With HSE, we obtain for SiSe2 in P21/c (-2% uniaxial strain along [010]) a computed band gap Eg of 3.20 eV. In experiments on unstrained SiSe2 (phase not stated), the band gap is 2.4 eV.